Calculated properties

We ran DFT-r2SCAN on tetragonal Ga2PdRu(110) [P4/mmm, no. 123] (slab thickness = 6.5 Å) and found that its electronic density of states near the Fermi level (within about 0.2 eV) is 0.471 states/eV per atom.
We ran vdW-DF-cx on orthorhombic ZnPt4La [Cmmm, no. 65] and found that its electronic density of states near the Fermi level (within about 0.4 eV) is 0.425 states/eV per atom.
When rhombohedral ErRbO2(11-20) [R-3m, no. 166] (slab thickness = 5.2 Å) is calculated with DFT-r2SCAN, the maximum atom-resolved spin moment is 2.946 μ_B.
We ran DFT-r2SCAN on a W-for-Zr substitution (W_Zr) (next to 12 Cr and 4 Zr) in trigonal AlCr8Zr3 [P3m1, no. 156] (1 out of 9) and found that its a is 4.961 Å, its c is 8.000 Å, its mean dopant–neighbour distance over the 16 closest atoms is 2.914 Å and its relative variation of the volume per atom is -1.253 %.
When Au2Ag3Cu2 [Cmmm] is calculated with PET-OMAD-S (machine-learned potential), the G_VRH is 38.56 GPa, the VRH Young's modulus is 105.6 GPa, the isotropic Poisson ratio (VRH) is 0.369, the longitudinal sound velocity vl (polycrystalline) is 3.768 km/s, the polycrystalline shear wave velocity is 1.714 km/s and the Debye temperature from elastic constants is 231.9 K.
We ran vdW-DF on a neutral Ga vacancy defect (Vac_Ga) (site 1 of 2) in orthorhombic Ga3Ba2Si [Fmmm, no. 69] (supercell of 24 atoms) and found that its electronic density of states near the Fermi level (within about 0.4 eV) is 0.555 states/eV per atom.
We ran HSEsol on the (100) surface of SrPd2Sb2 [P4/nmm] (6.9 Å film) (remark: doubtful: it includes the strain energy of another functional's geometry) and found that its surface energy per unit area is 0.89 J/m2.
We ran DFT-r2SCAN on the (10-10) surface of Ca3ZnAl3Ge2 [P-62m] (12.1 Å film) and found that its average nearest-neighbor distance is 2.759 Å, its vertical distance between the film's topmost and bottommost nuclei is 11.20 Å and its shortest nearest-neighbor distance is 2.608 Å.
We ran DFT-r2SCAN on a Co-for-Cd substitution (Co_Cd) in hexagonal cadmium telluride (1 out of 18) and found that its a is 4.607 Å, its c is 7.562 Å, its mean dopant–neighbour distance over the 4 closest atoms is 2.627 Å and its relative variation of the volume per atom is -1.503 %.
When a Lu-for-Ti substitution (Lu_Ti) (6-fold site) in Ti3C2Si MAX phase (1 out of 24) is calculated with DFT-r2SCAN, the electronic density of states near the Fermi level (within about 0.4 eV) is 0.298 states/eV per atom.
We ran optB88-vdW on tetragonal IrLaSiN [P4/nmm, no. 129] and found that its electronic density of states near the Fermi level (within about 0.4 eV) is 0.317 states/eV per atom.
When a neutral Ti-on-Zn antisite in Ti4ZnN2 [Cmcm] (42-atom cell) is calculated with DFT-HSE06, the electronic density of states near the Fermi level (within about 0.4 eV) is 0.349 states/eV per atom.
When K2NiF4-type barium orthostannate(100) (slab thickness = 10.4 Å) is calculated with DFT-r2SCAN, the IP is 4.15 eV.
We ran DFT-PBEsol on a neutral Li-on-vanadium antisite (Li_V) in tetragonal VLiO2 [I41/amd, no. 141] (32 atoms per supercell, pure elements as reference) and found that its E_f is -0.42 eV.
When a neutral Ni vacancy defect (Vac_Ni) in tetragonal NiMoTiHf [P4mm, no. 99] (supercell of 32 atoms) is calculated with DFT-r2SCAN, the electronic density of states near the Fermi level (within about 0.4 eV) is 0.853 states/eV per atom.
We ran WC on tetragonal NiPtCo2(100) [I4/mmm, no. 139] (slab thickness = 5.4 Å) and found that its vacuum work function is 4.80 eV.
When monoclinic ZrCu2SSeTe(001) [C2/m, no. 12] (slab thickness = 14.0 Å) is calculated with DFT-r2SCAN, the IP is 4.33 eV.
When 1T-vanadium disulfide is calculated with HSE06+D3(BJ), the maximum atom-resolved spin moment is 1.255 μ_B.
We ran vdW-DF-cx on MgSc2B6 [P6/mmm] and found that its electronic density of states near the Fermi level (within about 0.2 eV) is 0.233 states/eV per atom.
When trigonal Pd2Co5Fe3 [P3m1, no. 156] is calculated with SOGGA (remark: doubtful: it includes the strain energy of another functional's geometry), the formation energy is 0.14 eV atom⁻¹.
When the (010) surface of VRh5 [Cmmm] (22.5 Å film) is calculated with v2-sregTM, the vacuum work function is 4.78 eV.
When orthorhombic ordered Ta0.25Nb0.75S2 [Immm, no. 71] is calculated with DFT (LDA), the electronic density of states near the Fermi level (within about 0.4 eV) is 0.563 states/eV per atom.
When Sr substituting for Ca in Ca2LaIn9 [P4/mmm] (1 in 4) is calculated with DFT-r2SCAN, the energy of substitution is 0.13 eV.
When a neutral Sc vacancy (14-fold site) in Sc4Au3Ge [R-3m] (32-atom cell, from the pure elements) is calculated with DFT-HSE06 (remark: doubtful: it includes the strain energy of another functional's geometry), the E_f is 1.85 eV.